First-principles data

LaAgTa2O7 in I-4m2 was studied in DFT-r2SCAN, where its electron mass (in the ab plane) equals 0.38 m_e.